Computed values

compound	case	theory	remark	shortest bond length Al-Al [Å]	longest bond length Al-Al [Å]	bond length Al-Cl (to the adsorbate) [Å]	bond length Al-W (to the adsorbate) [Å]
bare Al(111) slab	surface Al atom (bonded to 7 Al, and to Cl and W of the adsorbate; 0.3 Å above the adsorbate-free surface's top heavy atom) beside the adsorbed product of the step WCl5 → WCl4* + Cl*, adsorbed at an areal density of 0.91/nm²	r2SCAN+rVV10	the product may have lower forms	2.80	2.99	2.33	2.95